DFT results

Crystal  Case  Theory  Remark  Energy of the segregated solute minus that of the solute on a substitutional site in bulk Cu [eV]
fcc Cu Σ3(112)[1-10] symmetrical tilt grain boundary with F solute  on a Cu site at a distance of 1.1 Å from the grain boundary plane, 1 solute atom per 0.63 nm² of boundary  r²SCAN  this method missed its lab check  -0.45